Calculated properties

CoPt3Te8 (space group #12) was studied in r2SCAN+rVV10, where its Co 3d partial density of states at the Fermi level per eV per Co atom equals 0.21, its Pt 5d partial density of states at the Fermi level per eV per Pt atom equals 0.086, its Te 5s partial density of states at the Fermi level per eV per Te atom equals 0.011 and its Te 5p partial density of states at the Fermi level per eV per Te atom equals 0.20.
Sr5In2Sn (space group I4/mcm) was studied in r2SCAN, where its Sr 4d partial density of states at the Fermi level per eV per Sr atom equals 0.52, its In 5s partial density of states at the Fermi level per eV per In atom equals 0.013, its In 5p partial density of states at the Fermi level per eV per In atom equals 0.85, its Sn 5s partial density of states at the Fermi level per eV per Sn atom equals 0.009 and its Sn 5p partial density of states at the Fermi level per eV per Sn atom equals 0.32.
CaIn15Sn4 (space group #123) was studied in r2SCAN, where its Ca 3d partial density of states at the Fermi level per eV per Ca atom equals 0.34, its In 5s partial density of states at the Fermi level per eV per In atom equals 0.12, its In 5p partial density of states at the Fermi level per eV per In atom equals 0.29, its Sn 5s partial density of states at the Fermi level per eV per Sn atom equals 0.084 and its Sn 5p partial density of states at the Fermi level per eV per Sn atom equals 0.43.
Sc5MgZr2 (space group #2) was studied in r2SCAN, where its Sc 3d partial density of states at the Fermi level per eV per Sc atom equals 1.07 and its Zr 4d partial density of states at the Fermi level per eV per Zr atom equals 1.15.
Within r2SCAN, La2Au4AlGe3 (space group #115) is found to have a La 5d partial density of states at the Fermi level per eV per La atom of 0.49, a La 4f partial density of states at the Fermi level per eV per La atom of 0.11, an Au 5d partial density of states at the Fermi level per eV per Au atom of 0.095, an Al 3p partial density of states at the Fermi level per eV per Al atom of 0.28, a Ge 4s partial density of states at the Fermi level per eV per Ge atom of 0.045 and a Ge 4p partial density of states at the Fermi level per eV per Ge atom of 0.31.
Within r2SCAN, Rh2Zn (space group #8) is found to have a Rh 4d partial density of states at the Fermi level per eV per Rh atom of 1.13 and a Zn 3d partial density of states at the Fermi level per eV per Zn atom of 0.018.
Fe7Ni (space group #229) was studied in r2SCAN, where its Fe 3d partial density of states at the Fermi level per eV per Fe atom equals 0.24 and its Ni 3d partial density of states at the Fermi level per eV per Ni atom equals 0.088.
Within r2SCAN, Y2InGa2 (space group #127) is found to have an Y 4d partial density of states at the Fermi level per eV per Y atom of 0.82, an In 5s partial density of states at the Fermi level per eV per In atom of 0.054, an In 5p partial density of states at the Fermi level per eV per In atom of 0.19, a Ga 4s partial density of states at the Fermi level per eV per Ga atom of 0.039 and a Ga 4p partial density of states at the Fermi level per eV per Ga atom of 0.40.
YMg2 (space group Fd-3m) was studied in r2SCAN, where its Y 4d partial density of states at the Fermi level per eV per Y atom equals 1.81.
MgFe2Pd8 (space group C2/m) was studied in r2SCAN, where its Fe 3d partial density of states at the Fermi level per eV per Fe atom equals 0.93 and its Pd 4d partial density of states at the Fermi level per eV per Pd atom equals 0.31.
Within r2SCAN, LaAuZnGa2 (space group I-4m2) is found to have a La 5d partial density of states at the Fermi level per eV per La atom of 0.63, a La 4f partial density of states at the Fermi level per eV per La atom of 0.083, an Au 5d partial density of states at the Fermi level per eV per Au atom of 0.085, a Zn 3d partial density of states at the Fermi level per eV per Zn atom of 0.011, a Ga 4s partial density of states at the Fermi level per eV per Ga atom of 0.041 and a Ga 4p partial density of states at the Fermi level per eV per Ga atom of 0.31.
Within r2SCAN+rVV10, Ba2CuS3 (space group #71) is found to have a Ba 5d partial density of states at the Fermi level per eV per Ba atom of 0.018, a Cu 3d partial density of states at the Fermi level per eV per Cu atom of 0.19 and a S 3p partial density of states at the Fermi level per eV per S atom of 0.13.
Within r2SCAN, ZrAu6Al2 (space group #164) is found to have a Zr 4d partial density of states at the Fermi level per eV per Zr atom of 1.15, an Au 5d partial density of states at the Fermi level per eV per Au atom of 0.13 and an Al 3p partial density of states at the Fermi level per eV per Al atom of 0.49.
Within r2SCAN, WMoNi2 (space group Pm) is found to have a W 5d partial density of states at the Fermi level per eV per W atom of 0.73, a Mo 4d partial density of states at the Fermi level per eV per Mo atom of 0.82 and a Ni 3d partial density of states at the Fermi level per eV per Ni atom of 0.83.
Within r2SCAN, Ca3PdPt8 (space group #166) is found to have a Ca 3d partial density of states at the Fermi level per eV per Ca atom of 0.11, a Pd 4d partial density of states at the Fermi level per eV per Pd atom of 0.43 and a Pt 5d partial density of states at the Fermi level per eV per Pt atom of 0.69.
La5Fe2Ag (space group #140) was studied in r2SCAN, where its La 5d partial density of states at the Fermi level per eV per La atom equals 1.00, its La 4f partial density of states at the Fermi level per eV per La atom equals 0.11, its Fe 3d partial density of states at the Fermi level per eV per Fe atom equals 0.66 and its Ag 4d partial density of states at the Fermi level per eV per Ag atom equals 0.040.
Within r2SCAN+rVV10, GaAlBi2 (space group #122) is found to have a Ga 4s partial density of states at the Fermi level per eV per Ga atom of 0.00, a Ga 4p partial density of states at the Fermi level per eV per Ga atom of 0.001, an Al 3p partial density of states at the Fermi level per eV per Al atom of 0.001, a Bi 6s partial density of states at the Fermi level per eV per Bi atom of 0.00 and a Bi 6p partial density of states at the Fermi level per eV per Bi atom of 0.005.
ScCo2IrB (space group P4/mmm) was studied in r2SCAN, where its Sc 3d partial density of states at the Fermi level per eV per Sc atom equals 0.13, its Co 3d partial density of states at the Fermi level per eV per Co atom equals 0.48, its Ir 5d partial density of states at the Fermi level per eV per Ir atom equals 0.27 and its B 2p partial density of states at the Fermi level per eV per B atom equals 0.088.
Sc2ZnIn (space group #123) was studied in r2SCAN, where its Sc 3d partial density of states at the Fermi level per eV per Sc atom equals 1.31, its Zn 3d partial density of states at the Fermi level per eV per Zn atom equals 0.018, its In 5s partial density of states at the Fermi level per eV per In atom equals 0.010 and its In 5p partial density of states at the Fermi level per eV per In atom equals 0.17.
Within r2SCAN, BaRhIn2 (space group #63) is found to have a Ba 5d partial density of states at the Fermi level per eV per Ba atom of 0.30, a Rh 4d partial density of states at the Fermi level per eV per Rh atom of 0.45, an In 5s partial density of states at the Fermi level per eV per In atom of 0.044 and an In 5p partial density of states at the Fermi level per eV per In atom of 0.42.
Within r2SCAN, Ca4Pd2N (space group #139) is found to have a Ca 3d partial density of states at the Fermi level per eV per Ca atom of 0.36, a Pd 4d partial density of states at the Fermi level per eV per Pd atom of 0.071 and a N 2p partial density of states at the Fermi level per eV per N atom of 0.21.
Cr2VTe4 (space group #8) was studied in r2SCAN, where its Cr 3d partial density of states at the Fermi level per eV per Cr atom equals 0.37, its V 3d partial density of states at the Fermi level per eV per V atom equals 1.03, its Te 5s partial density of states at the Fermi level per eV per Te atom equals 0.024 and its Te 5p partial density of states at the Fermi level per eV per Te atom equals 0.20.
Within r2SCAN+U, Mg6ZnCrO8 (space group #123) is found to have a Zn 3d partial density of states at the Fermi level per eV per Zn atom of 0.00, a Cr 3d partial density of states at the Fermi level per eV per Cr atom of 0.60 and an O 2p partial density of states at the Fermi level per eV per O atom of 0.020.
Within r2SCAN+rVV10, Rh3Au2Bi8 (space group #65) is found to have a Rh 4d partial density of states at the Fermi level per eV per Rh atom of 0.74, an Au 5d partial density of states at the Fermi level per eV per Au atom of 0.070, a Bi 6s partial density of states at the Fermi level per eV per Bi atom of 0.049 and a Bi 6p partial density of states at the Fermi level per eV per Bi atom of 0.47.